Calculated properties

At the DD-r2SCAN level, Ge on Si's site next to a vacancy of Si in 4H-SiC (P63mc) (on the hexagonal site of Si and the hexagonal site of Si, net spin 3 μB at charge -1 and 2 μB at charge -2, in a metastable form at charge -2) (remark: the spin is unsure; the pair isn't bound at some charges; such values missed their lab check) shows a luminescence band width at 0 K for capture of a hole by the defect with charge -2 of 0.39 eV.